First-principles data

- BaLaNO5Tc2 (space group P4/mmm, #123): hybrid DFT (HSE06) calculated least direct gap 2.28 eV, density 7.37 g/cm³
- Ca2LiMn2P3 (space group P63/mmc, #194): hybrid DFT (HSE06) calculated least direct gap 1.70 eV